At the r²SCAN level, the (100) surface of L12 HfAl3 (Pm-3m) (ending in 2 Al over HfAl) shows a vacuum work function of 4.28 eV.